Task: estimate the PBE+D3(BJ) result for a 2D sheet of orthorhombic GeHg<sub>2</sub>O<sub>4</sub> (Fddd) (2 layers).
Answer: CBM depth below vacuum 4.34 eV

Q: What does GGA-PBEsol give for the (100) surface of AgNiIn (I4mm) (4.7 Å film)?
A: The mean nearest-neighbor separation is 2.606 Å, the distance between the top and bottom atomic planes of the slab is 3.616 Å and the shortest interatomic contact is 2.459 Å.

Task: estimate the WC result for the (11-20) facet of 2H-aluminum phosphide (9.7 Å film) (remark: doubtful: it includes the strain energy of another functional's geometry).
Answer: E<sub>surf</sub> 0.92 J/m^2

Q: What does PET-OMat-S (machine-learned potential) give for a 2D sheet of BiGaSb<sub>6</sub>Se<sub>4</sub>Te<sub>8</sub>?
A: The mixing energy relative to isostructural BiSb<sub>3</sub>Se<sub>2</sub>Te<sub>4</sub> and GaSb<sub>3</sub>Se<sub>2</sub>Te<sub>4</sub> sheets is 1.496 meV per atom.